PBEsol ΔSCF on r²SCAN geometries gives a Mg_{Al}-v_{N} pair in 2H-aluminum nitride (charge +2, atom: Al with 4 N at 1.83 to 2.20 Å and 1 Al at 2.63 Å, 2.6 Å from the defect) (remark: such values missed their lab check, which had only other elements) an Al 2p binding energy shift with respect to the pristine bulk of 1.35 eV.